First-principles data

| compound | system | method | remark | C_Q(¹⁷O) [MHz] |
|---|---|---|---|---|
| underdense amorphous InGaZnO4 of density 4.75 g/cm³ | O atom (bonded to 1 Ga and 2 Zn; to 1 In, 1 Ga and 2 Zn without the defect; 3.61 Å from the defect) at interstitial H (charge -1; as a hydroxyl; nearest metals Ga at 2.3 Å, Zn at 2.5 Å, Ga at 2.7 Å, Ga at 2.8 Å and Zn at 3.0 Å) | HSE06 on r2SCAN geometries | such values missed their lab check; a learned potential made the glass; it may ionize in a larger cell; metals trap two of the electrons, and in HSE06 such forms are almost never as stable as charge +1; includes a lasting rearrangement of the glass | 3.13 |